Calculated properties

## the gas-phase abstraction Nb(N(CH3)2)5 + CH3 → Nb(CH3NCH2)(N(CH3)2)4 + CH4
ωB97X-D3(BJ) results
first product's Hirshfeld charge on niobium: 0.71 e
newly formed C–H bond distance in product 2: 1.10 angstrom
C-H Mayer BO (bond formed, product 2): 1.00
Hirshfeld partial charge q(C) in the second product: -0.17 e